r2SCAN+rVV10//rev-vdW-DF2 gives CO adsorbed on O-precovered Rh(211) with 15.0 O atoms per nm² (lateral cell area: 1.07 nm²) (remark: the same calculation in rev-vdW-DF2 missed its lab check on clean surfaces; an adsorbed state may be short-lived; the search may have missed a lower arrangement of the layer; the slab's lower magnetic state isn't used) an adsorption energy (negative if bound) of -1.28 eV and a change in adsorption energy from the clean surface (positive if weaker) of 1.09 eV.
r2SCAN+rVV10//rev-vdW-DF2 gives SiCl3CH3 on Si-terminated NiSi2(111) (remark: the same calculation in rev-vdW-DF2 missed its lab check) an adsorption energy (negative if bound) of -0.43 eV and a formation energy (against CH4(g), SiH4(g), HCl(g) and H2(g)) of -2.92 eV.
r2SCAN+rVV10 gives Ca/Sn co-substituted wurtzite GaN with cation-site fractions of 25% Ca and 25% Sn (relaxed lattice parameters and positions (zero stress), one Ga24Ca12Sn12N48 SQS, no configurational averaging) (remark: this method missed its lab check; the gap is narrow, which makes responses unsure) an optical permittivity perpendicular to c of 6.30 and an optical permittivity along c of 6.55.
r2SCAN+rVV10//rev-vdW-DF2 gives solid Cu(C7H10F6NO2)2 (C7H10F6NO2 has SMILES COCCNCC([O-])(C(F)(F)F)C(F)(F)F) (molecular crystal in the P-1 structure, primitive cell of 3 formula units) (remark: the same calculation in rev-vdW-DF2 missed its lab check on differences between like compounds; melting and decomposition are ignored) a log10 of the vapor pressure in Pa (25 °C) of -11.3, a log10 of the vapor pressure in Pa (150 °C) of -2.3, a log10 of the vapor pressure in Pa (200 °C) of -0.1, a log10 of the vapor pressure in Pa (250 °C) of 1.7 and a sublimation temperature at a vapor pressure of 1 Torr of 537 K.